Simulation summary

| formula | symmetry | method | cohesive energy [eV/atom] | lab value |
|---|---|---|---|---|
| monoclinic ZnSiP2 | C2, #5 | AFQMC | 3.610 | - |
| rhombohedral ZnTe | R-3m, #166 | AFQMC | 2.356 | ZnTe (F-43m): cohesive energy = 106.3 kcal/mol |
| antifluorite K2O | Fm-3m | AFQMC | 2.662 | cohesive energy = 2.72 eV per atom (heats of formation) |
| monoclinic GaSi3C3N | Pm, #6 | AFQMC | 6.032 | - |